Computed values

When the gas-phase dissociative ionization e⁻ + ZrCpF3 → ZrF3 + Cp⁺ + 2 e⁻ is calculated with r²SCAN-D4//ωB97X-D3(BJ) (remark: not checked against measurements), the thermochemical threshold energy at 0 K is 12.21 eV. When the reaction TiOBr2(g) + e⁻ → TiBr2⁻(g) + O(g) is calculated with r²SCAN-D4//ωB97X-D3(BJ) (remark: not checked against measurements; a ground state's spin is unsure), the thermochemical threshold energy at 0 K is 5.29 eV. We ran PBE0-D3(BJ)//ωB97X-D3(BJ) on the gas-phase dissociative electron attachment e⁻ + Ir(allyl)2 → Ir(allyl)⁻ + allyl (remark: not checked against measurements) and found that its thermochemical threshold energy at 0 K is 2.89 eV. We ran ωB97M-V//ωB97X-D3(BJ) on the gas-phase dissociative ionization e⁻ + Ti(MeCp)Br3 → Ti(MeCp)Br2⁺ + Br + 2 e⁻ (remark: not checked against measurements) and found that its thermochemical threshold energy at 0 K is 10.39 eV. When electron-impact ion-pair formation from gas-phase CFBrI giving CFBr⁺ and I⁻ is calculated with PBE0-D3(BJ)//ωB97X-D3(BJ) (remark: not checked against measurements), the thermochemical threshold energy at 0 K is 8.24 eV. We ran PBE0-D3(BJ)//ωB97X-D3(BJ) on the gas-phase ion-pair formation e⁻ + PtMe3 → PtMe2⁺ + CH3⁻ + e⁻ (remark: not checked against measurements) and found that its thermochemical threshold energy at 0 K is 9.69 eV. We ran ωB97M-V//ωB97X-D3(BJ) on the gas-phase ion-pair formation e⁻ + Hnacnac → CH3NHC(CH2)CHC(CH3)NCH3⁺ (rearranged) + H⁻ + e⁻ (parent molecule: N,N'-dimethyl-2,4-pentanediimine (enamine)) (remark: not checked against measurements) and found that its thermochemical threshold energy at 0 K is 9.52 eV. When the gas-phase dissociative ionization e⁻ + GaPhCl2 → GaPhCl⁺ + Cl + 2 e⁻ is calculated with ωB97M-V//ωB97X-D3(BJ) (remark: not checked against measurements), the thermochemical threshold energy at 0 K is 11.20 eV. We ran CCSD(T)//ωB97X-D3(BJ) on the gas-phase ion-pair formation e⁻ + InMe(vinyl) → InMe⁺ + C2H3⁻ + e⁻ (remark: not checked against measurements) and found that its thermochemical threshold energy at 0 K is 8.15 eV. We ran PBE0-D3(BJ)//ωB97X-D3(BJ) on the SeCl + Cl⁻ channel of DEA to gaseous SeCl2 (remark: not checked against measurements) and found that its thermochemical threshold energy at 0 K is -1.01 eV. When the gas-phase dissociative ionization e⁻ + PtCp(OH) → Pt(OH) + Cp⁺ + 2 e⁻ is calculated with B2GP-PLYP-D3(BJ)//ωB97X-D3(BJ) (remark: not checked against measurements), the thermochemical threshold energy at 0 K is 11.92 eV. We ran r²SCAN-D4//ωB97X-D3(BJ) on the gas-phase dissociative electron attachment e⁻ + AlH(NHtBu) → AlH + NHtBu⁻ (remark: not checked against measurements) and found that its thermochemical threshold energy at 0 K is 2.34 eV. When electron-impact ion-pair formation from gas-phase SO2F2 giving SO2F⁺ and F⁻ is calculated with PBE0-D3(BJ)//ωB97X-D3(BJ) (remark: not checked against measurements), the thermochemical threshold energy at 0 K is 11.89 eV. When the electron-impact fragmentation of SbH2(NCO) gas into the positive ion SbH2⁺ and the negative ion NCO⁻ is calculated with ωB97M-V//ωB97X-D3(BJ) (remark: not checked against measurements), the thermochemical threshold energy at 0 K is 8.28 eV. We ran PBE0-D3(BJ)//ωB97X-D3(BJ) on the gas-phase dissociative ionization e⁻ + MoF(OH) → Mo(OH)⁺ + F + 2 e⁻ (remark: not checked against measurements) and found that its thermochemical threshold energy at 0 K is 12.84 eV. When the process e⁻ + Os(OH)4 → Os(OH)3⁻ + OH (DEA, gas phase) is calculated with PBE0-D3(BJ)//ωB97X-D3(BJ) (remark: not checked against measurements; a ground state's spin is unsure), the thermochemical threshold energy at 0 K is 1.98 eV. We ran ωB97M-V//ωB97X-D3(BJ) on the gas-phase ion-pair formation e⁻ + PdCl2 → PdCl⁺ + Cl⁻ + e⁻ (remark: not checked against measurements) and found that its thermochemical threshold energy at 0 K is 8.29 eV. We ran r²SCAN-D4//ωB97X-D3(BJ) on the gas-phase dissociative electron attachment e⁻ + HiPr-fmd → iPr-fmd + H⁻ (parent molecule: N,N'-diisopropylformamidine) (remark: not checked against measurements) and found that its thermochemical threshold energy at 0 K is 3.18 eV. When the gas-phase ion-pair formation e⁻ + HfCl2(NMe2)2 → HfCl(NMe2)2⁺ + Cl⁻ + e⁻ is calculated with PBE0-D3(BJ)//ωB97X-D3(BJ) (remark: not checked against measurements), the thermochemical threshold energy at 0 K is 7.86 eV. We ran PBE0-D3(BJ)//ωB97X-D3(BJ) on MoClBr2⁺ formation from gas-phase MoClBr3 (e⁻ + MoClBr3 → MoClBr2⁺ + Br + 2e⁻) (remark: not checked against measurements) and found that its thermochemical threshold energy at 0 K is 11.62 eV. When the gas-phase ion-pair formation e⁻ + GeCl3(SMe) → GeCl3⁻ + SMe⁺ + e⁻ is calculated with PBE0-D3(BJ)//ωB97X-D3(BJ) (remark: not checked against measurements), the thermochemical threshold energy at 0 K is 8.35 eV. We ran B2GP-PLYP-D3(BJ)//ωB97X-D3(BJ) on the gas-phase dissociative electron attachment e⁻ + SiMe(OMe) → SiMe⁻ + OCH3 (remark: not checked against measurements) and found that its thermochemical threshold energy at 0 K is 3.96 eV. When the gas-phase dissociative electron attachment e⁻ + WF5(NHtBu) → WF4(NHtBu) + F⁻ is calculated with ωB97M-V//ωB97X-D3(BJ) (remark: not checked against measurements), the thermochemical threshold energy at 0 K is 0.92 eV. When the gas-phase dissociative ionization e⁻ + CrBr2 → CrBr⁺ + Br + 2 e⁻ is calculated with r²SCAN-D4//ωB97X-D3(BJ) (remark: not checked against measurements; an electronic state is unsure), the thermochemical threshold energy at 0 K is 11.51 eV. We ran B2GP-PLYP-D3(BJ)//ωB97X-D3(BJ) on the gas-phase dissociative electron attachment e⁻ + SnMeBr2 → SnMeBr⁻ + Br (remark: not checked against measurements) and found that its thermochemical threshold energy at 0 K is 0.74 eV. When the electron-impact fragmentation of TaCl3(OH) gas into the positive ion TaCl3⁺ and the negative ion OH⁻ is calculated with PBE0-D3(BJ)//ωB97X-D3(BJ) (remark: not checked against measurements), the thermochemical threshold energy at 0 K is 10.79 eV. When the TaBr + O⁻ channel of DEA to gaseous TaOBr is calculated with CCSD(T)//ωB97X-D3(BJ) (remark: not checked against measurements; a ground state's spin is unsure), the thermochemical threshold energy at 0 K is 6.55 eV. We ran PBE0-D3(BJ)//ωB97X-D3(BJ) on the gas-phase dissociative ionization e⁻ + RhCp(chd) → RhCp⁺ + chd + 2 e⁻ (chd: 1,3-cyclohexadiene) (remark: not checked against measurements) and found that its thermochemical threshold energy at 0 K is 9.88 eV. We ran r²SCAN-D4//ωB97X-D3(BJ) on the gas-phase electron-impact dissociative ionization WCl5(OH2) + e⁻ → H2O⁺ + WCl5 + 2e⁻ (remark: not checked against measurements) and found that its thermochemical threshold energy at 0 K is 12.99 eV. We ran r²SCAN-D4//ωB97X-D3(BJ) on the gas-phase dissociative electron attachment e⁻ + TeEt2 → TeEt + C2H5⁻ (remark: not checked against measurements) and found that its thermochemical threshold energy at 0 K is 2.37 eV. We ran B2GP-PLYP-D3(BJ)//ωB97X-D3(BJ) on the gas-phase dissociative electron attachment e⁻ + Nb(OEt)2 → Nb(OEt)⁻ + OEt (remark: not checked against measurements; spin-contaminated; a structure keeps a stray imaginary mode) and found that its thermochemical threshold energy at 0 K is 4.73 eV. We ran PBE0-D3(BJ)//ωB97X-D3(BJ) on the gas-phase dissociative ionization e⁻ + SnMe3(OAc) → SnMe2(OAc)⁺ + CH3 + 2 e⁻ (remark: not checked against measurements) and found that its thermochemical threshold energy at 0 K is 8.72 eV.